We ran HSE06+D3 on GeSiSe3 (P21/c) and found that its volume is 25.3 Å³ per atom.